First-principles data

At the DFT (PBEsol) level, α-B6O ([1-100] axis strained by +1.6%, remaining dimensions unchanged) shows an electron band mass of 0.33 mₑ. When CoFe (Pm-3m) is measured, the saturation moment per atom is 2.4 μB (nearly complete atomic order). According to LAK, intermetallic CoFe (space group Pm-3m) has a magnetic moment per atom of 2.43 μ_B/atom. At the MACE-MPA-0 (machine-learned potential) level, Mn2CoNiGe2 (manganese cobalt nickel germanide) (space group P-6m2) shows a lowest optical phonon frequency at Γ (imaginary shown as negative) of 50.98 cm⁻¹. At the DFT (PBE) level, BiAsS4 (space group I41/a) shows a V/N of 24.2 A^3/atom. According to SevenNet-0 (machine-learned potential), Zn3GaAlO6 (space group R3m) has a stiffness matrix element C44 of 46.98 GPa, a Poisson's ratio (Hill) of 0.371, a longitudinal acoustic velocity (polycrystalline average) of 6.445 km s⁻¹, an aggregate shear-wave velocity V_S of 2.920 km s⁻¹ and a Debye characteristic temperature from elastic data of 437.5 K. Measurements on unstrained HgSe (F-43m) find a band gap of 0.0 eV (zero-gap material). At the AM05 level, zincblende HgSe ((001)-plane biaxial strain: +3%) shows a calculated E_gap of 0.00 eV. At the DFT (PBEsol) level, GaAl2P2Sb (space group P3m1) (remark: without LO-TO splitting) shows a highest-frequency Γ mode without LO–TO splitting of 434 cm⁻¹. At the revPBE level, Ti3CN2 (space group I4/mmm) (with the lattice vectors of Hf3CN2) shows a density of electronic states g(E) within roughly 0.2 eV on either side of the Fermi level of 0.448 states/eV per atom.